Hf3Cu4Si2 (P-62m) was studied in PBEsol+SOC, where its resistivity temperature coefficient α at 300 K equals 0.37 % per K, its electrical resistivity at 77 K equals 9.4 micro-ohm cm, its ρ_wire (8 nm, 300 K, best of three axes) equals 85 micro-ohm cm, its current-weighted electron mean free path at 300 K equals 5.3 nm, its Drude momentum relaxation time at 300 K equals 16 fs and its electronic thermal conductivity from the Wiedemann–Franz law at 300 K equals 12 W/m·K.

Within r2SCAN+SOC, free holes in rock salt YAs (Fm3̄m) (remark: The undoped crystal's own electrons and holes change the coefficient by 10 μV/K or more up to 10²⁰ per cm³ at 300 K, up to 10²⁰ at 600 K and up to 10²¹ at 900 K, and the second set's often at heavier doping and lower temperature too. Those values, of which some even have their sign reversed, hang on the overlap, and on giving electrons and holes the same relaxation time. r2SCAN can close a real gap. HSE06 gives these bands no gap) is found to have a thermopower S with 1e+18 carriers/cm³ at 900 K of -23 μV/K, a thermopower S with 1e+19 carriers/cm³ at 900 K of -22 μV/K, a thermopower S with 1e+20 carriers/cm³ at 900 K of -17 μV/K and a thermopower S with 1e+21 carriers/cm³ at 900 K of 41 μV/K.

Within r²SCAN, RbGeIO6 (P312) is found to have a largest linear electro-optic coefficient of 0.55 pm/V, a maximum n³r of 3.01 pm/V and a max. EO figure of merit n³r/εr (εr parallel to the field) of 0.37 pm/V.

Within r2SCAN+rVV10, paraelectric SbSI (Pnma) is found to have a gravimetric heat capacity at constant volume (298 K) of 0.254 J/g·K.